formula & space group & case & method & remark & formation energy E_f [eV] \\
\hline
calcium rhodium boride CaRh2B2 & Fddd, orthorhombic & Vac_Ca (q = 0) defect, 30-atom simulation cell, with respect to the elemental phases & r²SCAN & - & 3.51 \\
titanium gallium fluoride TiGaF5 & C2/c, monoclinic & Ga_Ti (q = 0) defect, 28-atom simulation cell, with respect to the elemental phases & MS-PBEl & doubtful: it includes the strain energy of another functional's geometry & 4.24 \\
Sc6GeAs2Te3 & P-1, triclinic & As_Te (q = 0) defect (site 2 of 2), 36-atom simulation cell, with respect to the elemental phases & r²SCAN & - & -0.16 \\
zirconium titanium copper silicide ZrTiCu2Si4 & P4mm, tetragonal & Si_i (q = 0) defect, 32-atom simulation cell, with respect to the elemental phases & PET-OMAD-S (machine-learned potential) & - & 1.30 \\
La2Rh3Zn intermetallic & R-3m, rhombohedral & Zn_Rh (q = 0) defect, 24-atom simulation cell, with respect to the elemental phases & optPBE-vdW & - & 0.71 \\
Zn4Cd2S5Se & Cm, monoclinic & Zn_Cd (q = 0) defect (next to 4 S), 36-atom simulation cell, with respect to the elemental phases & TM & doubtful: it includes the strain energy of another functional's geometry & -0.30 \\
molybdenum vanadium selenide Mo3VSe8 & Pmm2, orthorhombic & Va_Se (q = 0) defect (site 2 of 4), 24-atom simulation cell, with respect to the elemental phases & rVV10 & - & 2.59 \\
Mg5AgSn4 intermetallic & P4/mmm, tetragonal & Mg_Sn (q = 0) defect (site 1 of 2), 40-atom simulation cell, with respect to the elemental phases & GGA-PBEsol & doubtful & 0.14 \\
Ga2NAs & R3m & neutral Ga-on-As antisite, 28-atom cell, from the pure elements & r²SCAN & - & 1.30 \\
NbTi5C6 & P-3m1 & neutral O interstitial, 48-atom cell, from the pure elements & MACE-MPA-0 (machine-learned potential) & - & 1.80 \\
Mo3TiS2Te6 & P3m1, trigonal & Mo_Te (q = 0) defect (site 4 of 6), 36-atom simulation cell, with respect to the elemental phases & HSE & doubtful: it includes the strain energy of another functional's geometry & 4.46 \\
gallium aluminum selenide GaAl4Se7 & Pmn21, orthorhombic & Al_Se (q = 0) defect (site 1 of 4), 24-atom simulation cell, with respect to the elemental phases & OFR2 & doubtful: it includes the strain energy of another functional's geometry & 1.69 \\
InBPAs & Pmm2, orthorhombic & Vac_B (q = 0) defect, 32-atom simulation cell, with respect to the elemental phases & PET-OMat-S (machine-learned potential) & - & -0.68 \\
Nb2BGe & P63/mmc, hexagonal & Vac_Ge (q = 0) defect, 32-atom simulation cell, with respect to the elemental phases & WC & doubtful: it includes the strain energy of another functional's geometry & 2.87 \\
AgCu9 intermetallic & Pmmm, orthorhombic & Vac_Ag (q = 0) defect, copper-rich, 40 atoms/cell & r²SCAN & - & 1.09 \\
Y4SbAsSe2 & P2/m, monoclinic & Y_i (q = 0) defect, 32-atom simulation cell, with respect to the elemental phases & HSE & doubtful: it includes the strain energy of another functional's geometry & 4.56 \\
titanium molybdenum silicide TiMoSi & Pnma, orthorhombic & N_i (q = 0) defect, 24-atom simulation cell, with respect to the elemental phases & MS-B86bl & doubtful: it includes the strain energy of another functional's geometry & 0.39 \\
strontium gold silicide SrAuSi & P3m1, trigonal & Vac_Au (q = 0) defect, 54-atom simulation cell, with respect to the elemental phases & HSE & doubtful: it includes the strain energy of another functional's geometry & 2.37 \\
gold indium tin antimonide Au2InSn2Sb & R3m, rhombohedral & Au_Sn (q = 0) defect (next to 4 Au, 3 Sb and 3 Sn), 24-atom simulation cell, with respect to the elemental phases & HSE & doubtful: it includes the strain energy of another functional's geometry & -0.08 \\
cesium magnesium iodide Cs2MgI4 & I4/mmm, tetragonal & Vac_Mg (q = 0) defect, 35-atom simulation cell, with respect to the elemental phases & GGA-PBEsol & - & 4.61 \\
Al3PAsSb & P3m1, trigonal & Vac_As (q = 0) defect (site 2 of 2), 48-atom simulation cell, with respect to the elemental phases & TPSS & doubtful: it includes the strain energy of another functional's geometry & 3.42 \\
CuScCaS2Te & Cmcm, orthorhombic & Vac_Sc (q = 0) defect, 36-atom simulation cell, with respect to the elemental phases & HSE & doubtful: it includes the strain energy of another functional's geometry & 6.21 \\
BaMg8Al4 intermetallic & I4/mmm, tetragonal & Al_Mg (q = 0) defect (10-fold site), 52-atom simulation cell, with respect to the elemental phases & r2SCAN+D3(BJ)+SOC & doubtful: it includes the strain energy of another functional's geometry & 0.03 \\
SnGe7Se7Te & Pmm2, orthorhombic & Vac_Se (q = 0) defect (site 3 of 5), 32-atom simulation cell, with respect to the elemental phases & r²SCAN & doubtful & 2.18 \\